DFT results

bare cubic TaN(100), distorted, reaction Ru(chd)(CO)3 → RuC9H8O3* (in which its C bonds to the surface's N; Ru(chd)(CO)3 = tricarbonyl(1,3-cyclohexadiene)ruthenium), surface cell area 1.54 nm² / rev-vdW-DF2//r2SCAN+rVV10 (remark: r2SCAN+rVV10 missed its lab check on barriers; a structure isn't fully relaxed; its electronic state is in doubt; the ideal slab's distortion is peculiar to this cell) / activation barrier (from the adsorbed state): 1.24 eV / transition-state energy (relative to the separated reactants): -1.49 eV
Cl-covered Cu(100) (θ = 0.5 ML, fourfold hollow, c(2×2)), reaction RuO4 → RuO3(Cl)* + O* (insertion of its Ru=O into the surface's bond to Cl, with what it took from the surface in brackets, in which further bonds part too), surface cell area 1.01 nm² / rev-vdW-DF2//r2SCAN+rVV10 (remark: r2SCAN+rVV10 missed its lab check on barriers; a higher saddle may lie on the way; the saddle may be that of another motion) / activation barrier (from the adsorbed state): 1.32 eV / transition-state energy (relative to the separated reactants): 1.05 eV
β-Si3N4(0001) functionalized with Si-H (6.0 nm⁻²) and NH (6.0 nm⁻²), reaction N-H* + Ru(tmm)(CO)3 → N-Ru(CO)3(tmm·H)* (Ru(tmm)(CO)3 = tricarbonyl(trimethylenemethane)ruthenium), surface cell area 1.50 nm² / rev-vdW-DF2//r2SCAN+rVV10 (remark: r2SCAN+rVV10 missed its lab check on barriers) / activation barrier (from the adsorbed state): 2.85 eV / transition-state energy (relative to the separated reactants): 2.39 eV
bare (110) face of tungsten, reaction C5H7N2* + H2O → IMe + OH* at a full inhibitor layer of 1,3-dimethylimidazol-2-ylidene (bound by IMe → C5H7N2* + ½ H2; 3.4 per nm²), surface cell area 1.48 nm² / RPBE//r2SCAN+rVV10 (remark: r2SCAN+rVV10 missed its lab check on layers' densities and losses; other bonds change too) / activation barrier (from the adsorbed state): 0.65 eV / transition-state energy (relative to the separated reactants): 0.83 eV / reaction energy (from the separated reactants to the adsorbed products): 0.02 eV / reaction energy (from the separated reactants to the separated products): -0.95 eV / desorption energy of the gaseous product: -0.97 eV
Si(100)-2×1 fully covered by H–Si–Si–OH dimers with the same orientation along the row, reaction O-H* + MoCl5 → O-MoCl4* + HCl at a full inhibitor layer of (dimethylamino)trimethylsilane (bound by SiMe3(NMe2) + H* → SiC3H9* + C2H7N; 3.4 per nm²), less one molecule per cell,, surface cell area 1.18 nm² / HSE06-D3(BJ)//r2SCAN+rVV10 (remark: not checked against measurements; an electron may have moved between the precursor and the surface; its electronic state is in doubt) / activation barrier (from the adsorbed state): 1.46 eV
amorphous SiO2 with 4.1 F per nm², reaction MoOCl4 → MoOCl3* + Cl*, 1.45 nm² cell / HSE06-D3(BJ)//r2SCAN+rVV10 (remark: r2SCAN+rVV10 missed its lab check on barriers; one patch of a glass that a learned potential made; the slab has a lower form) / activation barrier (from the adsorbed state): 2.85 eV / transition-state energy (relative to the separated reactants): 1.97 eV
TiN(111), with a full layer of O in the places of the next N, and H on one O in three, reaction Ru(cymene)(chd) → Ru(cymene)* + chd (with further changes of bonds; Ru(cymene)(chd) = (1,3-cyclohexadiene)(p-cymene)ruthenium), 0.93 nm² cell / RPBE//r2SCAN+rVV10 (remark: r2SCAN+rVV10 missed its lab check on barriers; crowded by its periodic images; other bonds change too) / activation barrier (from the adsorbed state): 2.03 eV / transition-state energy (relative to the separated reactants): 2.39 eV
a-HfO2 with 6.7 F/nm², reaction MoO2Cl2 → MoO2Cl* + Cl*, surface cell area 1.19 nm² / rev-vdW-DF2//r2SCAN+rVV10 (remark: r2SCAN+rVV10 missed its lab check on barriers; includes a rearrangement of the surface; one patch of a glass that a learned potential made; the slab has a lower form) / activation barrier (from the adsorbed state): 1.29 eV
H-passivated 4H-SiC(0001) with one H atom per top-layer Si, reaction Si-H* + Hf(OtBu)4 → Si-OtBu* + HfH(OtBu)3 (Hf(OtBu)4 = tetrakis(tert-butoxo)hafnium), surface cell area 1.56 nm² / HSE06-D3(BJ)//r2SCAN+rVV10 (remark: r2SCAN+rVV10 missed its lab check on barriers; a lower path may exist; on the hexagonally stacked one of this polytype's two terraces) / activation barrier (from the adsorbed state): 2.91 eV / transition-state energy (relative to the separated reactants): 2.00 eV
hydrogen-passivated Si0.5Ge0.5(100)-(2×1) surface with a single H on every dimer atom, reaction Ge-H* + Ru(EtCp)2 → Ge-Ru(EtCp)* + EtCpH (Ru(EtCp)2 = bis(ethylcyclopentadienyl)ruthenium), surface cell area 1.22 nm² / HSE06-D3(BJ)//r2SCAN+rVV10 (remark: r2SCAN+rVV10 missed its lab check on barriers; one random arrangement of the alloy) / activation barrier (from the adsorbed state): 1.92 eV / transition-state energy (relative to the separated reactants): 1.11 eV
bare (110) face of molybdenum, reaction Hf(MeCp)2Me2 → Hf(MeCp)2Me* + Me* (Hf(MeCp)2Me2 = dimethylbis(methylcyclopentadienyl)hafnium), surface cell area 1.12 nm² / RPBE//r2SCAN+rVV10 (remark: r2SCAN+rVV10 missed its lab check on barriers; from a constrained structure, not a true saddle; the adsorbed molecule has a nearly broken bond) / activation barrier (from the adsorbed state): -0.16 eV
bare W-terminated (0001) WC, reaction Hf(NEtMe)4 → Hf(NEtMe)3* + NEtMe* (Hf(NEtMe)4 = tetrakis(ethylmethylamido)hafnium), surface cell area 0.88 nm² / r2SCAN+rVV10 (remark: this method missed its lab check on barriers; a lower, reacted state exists; crowded by its periodic images) / activation barrier (from the adsorbed state): 0.89 eV
amorphous Al2O3 with 7.2 OH per nm², reaction acetone → acetone* (bound by its C and its O, with one of the surface's OH pulled off it and onto the C in the product's settled form), 1.11 nm² cell / HSE06-D3(BJ)//r2SCAN+rVV10 (remark: r2SCAN+rVV10 missed its lab check on barriers; a lower path may exist; includes a surface proton's move; one patch of a glass that a learned potential made; the slab has a lower form) / activation barrier (from the adsorbed state): 1.15 eV
(0001) surface of wurtzite CoO bearing 5.7 bridging OH groups per square nanometre, representing cobalt native oxide, reaction Mo(C6H6)2 → C12H11Mo* + H* (by C-H scission), surface cell area 1.40 nm² / optB88-vdW//r2SCAN+rVV10 (remark: r2SCAN+rVV10 missed its lab check on barriers; a lower path may exist; this method nearly closes the oxide's gap) / activation barrier (from the adsorbed state): 1.60 eV
bare Co(0001), reaction Si(nPr)(OMe)3 → C6H15O3Si* + H* (by C-H scission; Si(nPr)(OMe)3 = trimethoxy(propyl)silane), 1.47 nm² cell / r2SCAN+rVV10 (remark: this method missed its lab check on barriers) / activation barrier (from the adsorbed state): 0.85 eV / transition-state energy (relative to the separated reactants): -0.66 eV
amorphous MoO3 with 4.1 OH per nm² (a model of molybdenum's native oxide), carrying the product of Ru(dmbd)(CO)3 → Ru(dmbd)(CO)2* + CO, reaction Ru(dmbd)(CO)2* + H2 → RuH(dmbd)(CO)2* + H* (with that H on an atom that held the fragment), surface cell area 1.46 nm² / rev-vdW-DF2//r2SCAN+rVV10 (remark: not checked against measurements; from a constrained structure, not a true saddle; its electronic state is in doubt; one patch of a glass that a learned potential made; the adsorbed and transition states count from slightly different forms of the surface; the precursor's own reaction is doubtful; the reference surface relaxed to a lower form) / activation barrier (from the adsorbed state): 0.55 eV
a-TiO2:OH (4.1 per nm²) with O-Ru(cymene)(chd·H)* from the O-H* + Ru(cymene)(chd) step, reaction Ru(cymene)(chd·H)* + H2 → RuH(cymene)* + chd·H2, surface cell area 1.46 nm² / HSE06-D3(BJ)//r2SCAN+rVV10 (remark: not checked against measurements; a lower path may exist; an approximate top, which may be no true saddle; one patch of a glass that a learned potential made) / activation barrier (from the adsorbed state): 0.98 eV / transition-state energy (relative to the separated reactants): 0.87 eV
NH2/NH3-terminated AlN(0001) (75%/25% of top-layer Al sites) after N-H* + MoO2Br2 → N-MoO2Br* + HBr, reaction MoO2Br* + H2 → MoHOBr(OH)*, surface cell area 1.00 nm² / optB88-vdW//r2SCAN+rVV10 (remark: not checked against measurements; the adsorbed and transition states count from slightly different forms of the surface; the polar slab has an unscreened field; the precursor's own reaction is doubtful; the reference surface relaxed to a lower form) / activation barrier (from the adsorbed state): 1.64 eV
pristine (110) surface of NiAl, reaction Hf(NEtMe)4 → Hf(NEtMe)3* + NEtMe* (Hf(NEtMe)4 = tetrakis(ethylmethylamido)hafnium), surface cell area 0.92 nm² / r2SCAN+rVV10 (remark: this method missed its lab check on barriers; crowded by its periodic images) / activation barrier (from the adsorbed state): 0.54 eV / transition-state energy (relative to the separated reactants): -1.66 eV
amorphous WO3 with 4.1 OH per nm² (a model of tungsten's native oxide), carrying the product of O-H* + MoO2Br2 → O-MoO2Br* + HBr, reaction MoO2Br* + H2 → MoHOBr(OH)*, 1.46 nm² cell / ωB97M-V//r2SCAN+rVV10 (remark: not checked against measurements; one patch of a glass that a learned potential made) / activation barrier (from the adsorbed state): 1.57 eV / transition-state energy (relative to the separated reactants): 1.45 eV / reaction energy (from the separated reactants to the adsorbed products): 0.09 eV
La2O3(0001) (hexagonal, hydroxylated, 10.0 OH/nm²), reaction O-H* + MoCl5 → O-MoCl4* + HCl at a full inhibitor layer of aniline (bound by aniline + OH* → C6H6N* + H2O; 3.3 per nm²), surface cell area 1.20 nm² / r2SCAN+rVV10 (remark: not checked against measurements; a surface atom is drawn up, over an unknown barrier; from a constrained structure, not a true saddle; the adsorbed precursor is ionized, so this holds only at about one per cell; the reference layer relaxed to a lower form; the slab has a lower form; the surface has many forms, and lower ones may exist; the true top may be higher) / activation barrier (from the adsorbed state): 1.12 eV
bare (0001) face of ruthenium, reaction C7H18NSi* + H2O → SiMe3(NEt2) + OH* at a full inhibitor layer of (diethylamino)trimethylsilane (bound by SiMe3(NEt2) → SiC7H18N* + ½ H2; 1.9 per nm²), surface cell area 1.57 nm² / rev-vdW-DF2//r2SCAN+rVV10 (remark: r2SCAN+rVV10 missed its lab check on layers' densities and losses; includes a rearrangement of the surface) / activation barrier (from the adsorbed state): 0.73 eV